{"formula": "O vacancy in the interfacial region of orthorhombic HfO2(100) on amorphous Al2O3", "case": "within a-Al2O3, 3.9 Å beyond interface 2, first shell of 3 Al", "xc": "HISS", "remark": "one site in one model; shallow levels aren't counted; a nearby site is lower; a lower state of another sort isn't counted; includes a wider rearrangement of the stack; a lower structure may be missing", "most stable charge state for E_F at the valence band maximum of orthorhombic HfO2 [e]": 2, "favored charge state at E_F = E_C of orthorhombic HfO2 [e]": 0.00}
{"formula": "a-Al2O3 with F coverage of 7.2 nm⁻²", "case": "F atom (bonded to C, and to Al of the surface) of intact adsorbed hexafluorobutadiene, surface coverage 0.90 nm⁻²", "xc": "r2SCAN+rVV10", "remark": "one small patch, and a learned potential made the glass; the surface is metastable, as it has a lower form", "F–C bond length [Å]": 1.41, "adsorbate–surface F–Al bond length [Å]": 2.03, "perpendicular height above the outermost heavy atom of the adsorbate-free substrate [Å]": 0.1}
{"formula": "4H-carborundum", "sg": "P63mc", "case": "B_C-F_i pair, 4H polytype, charge -1, spin 1/2, on the quasi-cubic site of C, about Cs symmetry, nucleus: Si with 3 C at 1.88 to 1.90 Å and 1 B at 1.91 Å, 1.91 Å from the atom with the most spin", "xc": "r2SCAN on HSE06 geometries", "remark": "this charge is never the stable one", "atomic spin population (Voronoi partitioning) [electrons]": 0.051}
{"formula": "(0001) face of graphite", "case": "one impact of a neutral 80 eV Ar atom, perpendicular incidence, impact site 0.1 Å from the centre of the largest hollow among the top atoms, path missing one top C by 1.32 Å and another top C by 1.36 Å, slab temperature 0 K, at the time of peak projectile force", "xc": "r2SCAN molecular dynamics", "remark": "one trajectory, not a mean", "force experienced by the projectile [eV/Å]": 39.2, "distance r from the incident particle to the nearest C atom [Å]": 1.66, "projectile depth below the topmost host atom (negative if above) [Å]": -0.85, "kinetic energy of the projectile [eV]": 47.82}
{"formula": "cubic RuTi", "sg": "Pm-3m", "case": "Au_Ti defect, chemical-potential range limited by precipitation of the pure elements or by vacancies forming spontaneously, without other compounds as competing phases", "xc": "PBEsol on r2SCAN geometries", "remark": "not checked against measurements; may not be converged with the cell's size", "solution energy of Au under Ru-rich conditions, relative to bulk Au [eV]": 0.66, "solution energy of Au under Ti-rich conditions, relative to bulk Au [eV]": 2.17}
{"formula": "O vacancy with added 2 H near the interface of SiO2 on Si(001) (model 2)", "case": "d_int = 0.8 Å (in Si, from interface #1)", "xc": "HSE06 hybrid DFT", "remark": "one site in one model; shallow levels aren't counted", "Fermi-level-independent charge state within the band gap of Si [e]": 0.00}
{"formula": "the reaction CCNH* → CCN* + H* on Pt(111)", "xc": "harmonic transition-state theory on RPBE//rev-vdW-DF2", "log10 of the forward rate coefficient in s⁻¹ at 200 °C": 2.5, "log10 of the forward rate coefficient in s⁻¹ at 300 °C": 4.3, "log10 of the forward rate coefficient in s⁻¹ at 400 °C": 5.6, "log10 of the reverse rate constant in s⁻¹ at 300 °C, per site at unit coverages": 1.6}
{"formula": "non-crystalline In–Ga–Zn oxide with [In]:[Ga]:[Zn] = 3:2:1", "case": "In atom (bonded to 5 O; to 6 O without the defect; 2.70 Å from the defect) at an O vacancy holding one H (charge -1; as H on metal; the missing O was bonded to 4 In; nearest metals In at 1.9 Å, In at 2.1 Å, In at 2.4 Å, In at 2.9 Å and Ga at 3.5 Å)", "xc": "HSE06 on r2SCAN geometries", "remark": "such values missed their lab check, which had only other elements; a learned potential made the glass; it may ionize in a larger cell; metals trap two of the electrons, and in HSE06 such forms are almost never as stable as charge +1", "¹¹⁵In NMR quadrupolar coupling parameter C_Q [MHz]": 451}
{"formula": "TiSi", "sg": "Pnma", "case": "dissolved V, rich limits set by the pure elements or spontaneous vacancies, ignoring other compounds", "xc": "PBEsol on r2SCAN geometries", "remark": "not checked against measurements", "equilibrium interstitial diffusion activation energy Q in the Ti-rich limit, measured from its lowest-energy site [eV]": 4.04, "equilibrium interstitial diffusion activation energy Q in the Si-rich limit, measured from its lowest-energy site [eV]": 5.74}
{"formula": "gas-phase oxidative addition CoCp(CO) + HBr → CoHCpBr(CO)", "xc": "PBE0-D3(BJ)//ωB97X-D3(BJ)", "remark": "the same calculation in ωB97M-V missed its lab check on transition metals' reaction enthalpies; a species has a lower, rearranged form", "H(products) − H(reactants) at 298 K [kJ/mol]": -66.6}
{"formula": "ferroelectric orthorhombic hafnium(IV) oxide", "case": "F_O-F_O pair, charge -1, spin 1/2, on the O site with 3 Hf at a mean 2.10 Å and the O site with 4 Hf at a mean 2.18 Å, about C1 symmetry, nucleus: Hf with 5 O at 2.10 to 2.21 Å and 2 F at 2.12 to 2.20 Å, 3.44 Å from the atom with the most spin", "xc": "HSE06 hybrid DFT", "remark": "hardly checked against measurements for such a metal; this charge is never the stable one; the electron may be partly the host's own; the orbital term is left out, and may be large; the isotropic part lacks core polarization", "isotropic hyperfine coupling constant of ¹⁷⁷Hf [MHz]": 46.6, "¹⁷⁷Hf dipolar HFC A_dip (A∥ = A_iso + 2A_dip) [MHz]": -4.62}
{"formula": "hydroxylated wurtzite ZnO(10-10) with 3.0 terminal OH, 3.0 bridging OH and 3.0 H2O per nm²", "case": "Zr atom (in C6H18N3Zr; bonded to 3 N, and to 2 O of the surface) of the adsorbed product of the step O-H* + Zr(NMe2)4 → O-Zr(NMe2)3* + HNMe2, surface coverage 0.75 nm⁻²", "xc": "HSE06 ΔSCF on r2SCAN+rVV10 geometries", "remark": "not checked against measurements; the product may have lower forms; less sure for a transition metal in a compound", "Zr 3d5/2 chemical shift relative to Zr bonded to 4 N in gaseous Zr(N(CH3)2)4 [eV]": -0.08}